Task: estimate the PBEsol result for the (11-20) surface of Ni$_{2}$PdPt [R3m] (4.0-Å-thick slab).
Answer: electron work function 4.9 eV

Q: What does HISS give for the (11-20) surface of CHf$_{6}$N$_{2}$ [P-31m] (8.3-Å-thick slab)?
A: The electron work function is 3.5 eV.

Q: What does PBEsol give for the (10-10) surface of AuBa$_{6}$Pt$_{2}$ [P-31m] (13.7-Å-thick slab)?
A: The electron work function is 2.3 eV.

Task: estimate the BEEF-vdW result for the (001) surface of Co$_{2}$Fe$_{3}$ [I4/mmm] (7.0-Å-thick slab).
Answer: electron work function 4.2 eV